Calculated properties

At the r2SCAN+rVV10 level, O₃Y₂(0001) (#167) (5.1 Å thin film) shows a conduction band minimum below the vacuum level of 0.98 eV. When O3Y2 (Ia-3) is measured, the electron affinity is 1.84 eV.
According to r2SCAN meta-GGA, MgS(101̄0) (#186) (3.5 Å thin film) has a VBM depth below vacuum of 4.90 eV.
According to r2SCAN+D3(BJ)-ATM+SOC, GePt₂Si(001) (#4) (16.3 Å thin film) has a calculated VBM–CBM gap of 0.00 eV.
According to r2SCAN meta-GGA, substitutional Si on the Ga site (SiGa) (next to 2 Ga and 10 Pt) in Ga₃Pt₅ (#65) (1 out of 12) has a substitution energy E_sub of 0.45 eV.
At the DFT-LDA level, a nanosheet of CdPSe₃ (#148) (1L nanosheet) shows a cleavage energy of 0.18 J m-2.
At the r2SCAN meta-GGA level, KNa (#221) shows a D(E) averaged from about 0.4 eV below to about 0.4 eV above E_F of 0.571 states/eV per atom.
At the DFT (PBEsol) level, GeSi₃Sn₂(112̄0) (#156) (4.1 Å thick hydrogen-passivated film) shows a surface energy γ relative to the bulk crystal and gas-phase H₂ of 0.246 J m-2.
According to DFT (PBEsol), CdZn2SSe2 (P3m1) has a volume of 23.1 Å³ per atom.
According to PET-OMAD-S+D3(BJ) (machine-learned potential), CdI2-type Cl₂Mg has a modulus of rigidity (Hill average) of 18.72 GPa, an E_Hill of 46.96 GPa, an elastic tensor component C11 of 82.95 GPa, an elastic tensor component C12 of 24.89 GPa, an elastic tensor component C13 of 12.66 GPa and an elastic tensor component C33 of 41.25 GPa.
According to DFT-LDA, substitutional Co on the Al site (CoAl) in tetragonal gamma-AlLiO₂ (1 out of 8) has a net μ_spin per cell of 4 μ_B and a largest on-site spin moment of 2.788 μ_B.
At the DFT (PBE) level, Ge3Sn3P8 (P-6) shows a crystal density of 3.599 g/cc, a mean nearest-neighbour distance of 2.395 Å, a length of lattice vector a of 10.69 Å, a unit-cell parameter c of 3.833 Å and an average distance between P and its 3 nearest neighbours of 2.453 Å.
At the PET-OMAD-S (machine-learned potential) level, Sc5GaN6 (C2/m) shows a volume of 10.9 Å³ per atom.